Calculated properties

DFT-r2SCAN run on tetragonal TbScPd (I41/amd, no. 141) finished: volume = 22 Å³ per atom